DFT results

1. bare Rh(111) following sulfur adsorption, 1.3 × 10¹⁴ cm⁻² S added, lateral cell area of 0.75 nm²: r2SCAN+rVV10 (remark: r2SCAN+rVV10's magnetism here may be an artefact) mean Bader charge before the modification (surface Rh bonded to 1 S of the added atoms) -0.05 e, mean Bader charge after the modification (surface Rh bonded to 1 S of the added atoms) 0.05 e, mean length of the intact back bonds to Rh before the modification (surface Rh bonded to 1 S of the added atoms) 2.668 Å, mean length of the intact back bonds to Rh after the modification (surface Rh bonded to 1 S of the added atoms) 2.707 Å
2. restructured C54 TiSi₂(001) with 11.5 S nm⁻² adsorbed on the initially bare surface, lateral cell area of 1.57 nm²: r2SCAN+rVV10 (remark: a rebuilt layer, which a real surface needn't reach) mean Bader charge before the modification (surface Ti bonded to 3 S of the added atoms) 1.25 e, mean Bader charge after the modification (surface Ti bonded to 3 S of the added atoms) 1.44 e, mean length of the intact back bonds to Si, Ti before the modification (surface Ti bonded to 3 S of the added atoms) 2.630 Å, mean length of the intact back bonds to Si, Ti after the modification (surface Ti bonded to 3 S of the added atoms) 2.721 Å
3. clean ZrN(100) surface after uptake of 9.5 Br atoms/nm², lateral cell area of 0.84 nm²: r2SCAN+rVV10 mean Bader charge before the modification (surface Zr bonded to 1 Br of the added atoms) 1.99 e, mean Bader charge after the modification (surface Zr bonded to 1 Br of the added atoms) 2.19 e, mean length of the intact back bonds to N before the modification (surface Zr bonded to 1 Br of the added atoms) 2.268 Å, mean length of the intact back bonds to N after the modification (surface Zr bonded to 1 Br of the added atoms) 2.303 Å
4. a-Si₃N₄ with F and NH (rearranged) plus 0.9 adsorbed HF per nm², lateral cell area of 1.16 nm²: r2SCAN+rVV10 (remark: a rebuilt layer, which a real surface needn't reach; one patch of a glass that a learned potential made) mean Bader charge before the modification (surface N bonded to 1 H of the added atoms) -2.39 e, mean Bader charge after the modification (surface N bonded to 1 H of the added atoms) -1.99 e, mean length of the intact back bonds to Si before the modification (surface N bonded to 1 H of the added atoms) 1.746 Å, mean length of the intact back bonds to Si after the modification (surface N bonded to 1 H of the added atoms) 1.720 Å